Computed values

- (110)-oriented Al₅CuNi₃Ir surface (P4mm), 4.1 Å thin film: PBEsol density of states within about 0.2 eV of the Fermi level 0.565 states/eV per atom
- (100)-oriented La₄CaTe₅ surface (I4/mmm), 9.0 Å thin film: r2SCAN density of states within about 0.2 eV of the Fermi level 0.656 states/eV per atom